Compound	Case	Method	Remark	Net Mo growth per cycle (100 °C) [atoms/nm²]	Net Mo growth per cycle (200 °C) [atoms/nm²]	Net Mo growth per cycle (300 °C) [atoms/nm²]	Net Mo growth per cycle (400 °C) [atoms/nm²]
thermal ALD of Mo on Mo(110) from Mo((CH3)3CN)2Cl2, then HI, then H2	doses: 10 Pa for 2 s then 100 Pa for 10 s then 100 Pa for 10 s, with 5 s purges	a mean-field microkinetic model on RPBE//rev-vdW-DF2 (worse than guessing on published processes)	this model missed its lab check; the model has no sink for the precursor's carbon, so any that stays limits growth; no growth of Mo, with solid Mo2C favoured; that may be false, as this functional puts deposition too far uphill	0.00	0.00	0.00	0.00